Task: estimate the r2SCAN meta-GGA result for Ni8Pt2Si (space group C2/m).
Answer: number of electrons in occupied 3d states per Ni atom 8.8, occupied Ni 3d band center relative to the Fermi level -2.13 eV, number of electrons in occupied 5d states per Pt atom 9.0, occupied Pt 5d band center relative to the Fermi level -3.94 eV, number of electrons in occupied 3p states per Si atom 3.1 and occupied Si 3p band center relative to the Fermi level -5.11 eV